Computed values

HSE06 (partly with r2SCAN force constants) + T-matrix and Boltzmann transport predicts that a Ga_Zn center in zinc telluride (ZnTe) (space group F-43m) (charge state +1, free-carrier scattering neglected, defect concentration 1 × 10²⁰ cm⁻³) (remark: the same calculation in r2SCAN missed its lab check on dopants that give free carriers; the defect's scattering is probably a little low) has a decrease in the lattice contribution to the thermal conductivity at 300 K of 5.9 % and a 1/κ_defective − 1/κ_pristine at 300 K of 3.5 m K/kW.